Computed values

crystal; case; functional; remark; minimum eigenvalue of ΔP_ij = P_ij(saddle) − ⟨P_ij(ground state)⟩, averaged over orientations, P being the elastic dipole tensor (positive for expansion) [eV]; intermediate principal value of the saddle-point elastic dipole tensor relative to the orientation-averaged ground state (positive = expansive) [eV]; highest principal value of the activation elastic dipole tensor (saddle point minus orientation-averaged ground state, positive for expansion) [eV]
indium phosphide; Ga interstitial migration, path: the lowest for long-range travel, charge +3; HSE06; the same calculation in r2SCAN missed its lab check; 1.0; 5.4; 6.1